Simulation summary

clean Si(001)-2×1, gain peak (mostly the symmetric N-H stretch of NH2 bonded to Ge) in the infrared difference spectrum (after less before, reacting groups only, field normal to the surface, 20 cm-1 line width) of the step NH3(g) → NH2* + H* (at neighbouring atoms of two dimers in one row (bare Ge and bare Ge)), 2.4 nm² cell by r2SCAN+rVV10 (remark: not checked against measurements; the product may have lower forms) → infrared intensity gained (per cell, as that of one line of the same height) 2.3 km/mol
AlNTi2 (space group P63/mmc), Na diffusion via vacancies, substituting for Al, as a complex with a vacant Al site by r2SCAN (remark: not checked against measurements) → solute-vacancy binding energy (positive if they attract) 0.00 eV